Calculated properties

Bi2O3 [P23] by DFT-r2SCAN -> computed bandgap energy 2.5 eV; vs experimental value: Bi2O3 (α, monoclinic, P21/c): band gap = 2.8 eV
MoNbSb [P4/nmm] by DFT-r2SCAN -> crystallographic density Dx 8.52 g cm⁻³, cohesive energy per atom 4.93 eV atom⁻¹, Fermi-level density of states 0.531 per eV per atom